Computed values

- Cu4AuSb [F-43m]: DFT-r2SCAN V/N 14.3 A^3/atom